formula & case & method & remark & log10(k$_{des}$/s⁻¹) at 200 °C & log10(k$_{des}$/s⁻¹) at 300 °C & log10(k$_{des}$/s⁻¹) at 400 °C \\
\hline
adsorbed AlCl on Al-terminated NiAl(100) & - & detailed balance with unit sticking on rev-vdW-DF2 & this method missed its lab check on binding energies & -11.5 & -6.8 & -3.5 \\
CH3CH(CH3)NH2 adsorbed on Al-terminated Ni2Al3(10-11) & - & detailed balance with unit sticking on rev-vdW-DF2 & this method missed its lab check on binding energies & 3.4 & 5.7 & 7.3 \\
HMe-amd on Al/Ru-terminated RuAl(110) & HMe-amd: N,N'-dimethylacetamidine & detailed balance with unit sticking on optB88-vdW//rev-vdW-DF2 & the same calculation in rev-vdW-DF2 missed its lab check on binding energies & -1.0 & 2.7 & 5.2 \\
adsorbed CH$_3$C(CH$_2$)NH$_2$ on the Al/Cu-terminated (001) facet of the η2 phase of CuAl (lattice parameters a > c > b) & - & detailed balance with unit sticking on optB88-vdW//rev-vdW-DF2 & the same calculation in rev-vdW-DF2 missed its lab check on binding energies & -3.1 & 0.7 & 3.4 \\
Al(C2H5)2(acac) adsorbed on Al/Cu-terminated θ-CuAl2(101) & acac: acetylacetonate & detailed balance with unit sticking on r2SCAN+rVV10//rev-vdW-DF2 & the same calculation in rev-vdW-DF2 missed its lab check on binding energies & 5.9 & 8.4 & 10.2 \\